Calculated properties

Q: What does rev-vdW-DF2 give for NbMoN2 [P-3m1] (+2.4% biaxial strain in the (10-10) plane)?
A: The calculated band gap is 0.00 eV.